Computed values

r2SCAN run on orthorhombic MnNiRhPt in #47 finished: formation energy = -0.3 eV/atom